Calculated properties

monoclinic ZrSnTe₄ (P2/m, #10)
functional: r2SCAN+rVV10
density of states within about 0.2 eV of the Fermi level: 0.379 states/eV per atom

tetragonal PtNiSi₂ (P4mm, #99)
functional: DFT-PBE
density of states within about 0.2 eV of the Fermi level: 0.252 states/eV per atom

rock-salt ZrN(001) surface, t_film = 11.5 Å
functional: DFT-PBE
density of states within about 0.2 eV of the Fermi level: 0.353 states/eV per atom

rhombohedral AlCu (R-3m, #166)
functional: DFT-PBE
density of states within about 0.2 eV of the Fermi level: 0.317 states/eV per atom

V2FePd (P4/mmm), (110) surface, 5.7 Å film
functional: DFT-PBE
remark: doubtful
density of states within about 0.2 eV of the Fermi level: 1.145 states/eV per atom

tetragonal Ag₂Cu₂Al(110) surface (I4mm, #107), t_film = 6.3 Å
functional: DFT-r2SCAN
density of states within about 0.2 eV of the Fermi level: 0.352 states/eV per atom

orthorhombic ordered Hf₀.₅Ti₀.₅Ge(010) surface (Amm2, #38), t_film = 5.7 Å
functional: DFT (LDA)
density of states within about 0.2 eV of the Fermi level: 0.888 states/eV per atom

hexagonal MnCoSn(11-20) surface (P6₃/mmc, #194), t_film = 6.4 Å
functional: DFT-PBEsol
density of states within about 0.2 eV of the Fermi level: 0.958 states/eV per atom
spin polarisation near the Fermi level: -29.79 %
largest spin moment on one atom: 3.240 μB

epsilon-Au₃In
functional: DFT-r2SCAN
density of states within about 0.2 eV of the Fermi level: 0.289 states/eV per atom

GaSb, (100) film, approximately 11 Å thick, with As on the outermost Sb sites
functional: DFT-r2SCAN
density of states within about 0.2 eV of the Fermi level: 0.405 states/eV per atom

NbVCO (R3m)
functional: DFT-r2SCAN
density of states within about 0.2 eV of the Fermi level: 0.431 states/eV per atom
mean Fermi velocity: 4.650 10⁵ m/s

orthorhombic RuAuGe₂ (Pmn2₁, #31)
functional: DFT (LDA)
density of states within about 0.2 eV of the Fermi level: 0.339 states/eV per atom